DFT results

Task: estimate the GGA-PBE result for LiYPtGe (F-43m).
Answer: formation energy from the elements -0.83 eV per atom

Q: What does r2SCAN+U give for LiFeO2 (lithium iron(III) oxide) (P-6m2, no. 187)?
A: The largest atomic magnetic moment is 3.84 μB, the magnetisation μ0M is 0.00 T and the min(E_non-FM) − EFM is -265 meV per magnetic atom.
In experiments on LiFeO2 (tetragonal, I41/amd), the ordered moment is 4.5 μB (for Fe, 77 K).

Task: estimate the r²SCAN result for EuPdAg4 (R3m, no. 160).
Answer: atomic volume 19.7 A^3/atom

Q: What does GGA-PBE give for FeBe3 (P63/mmc, no. 194)?
A: The magnetization M is 0.00 μB per atom.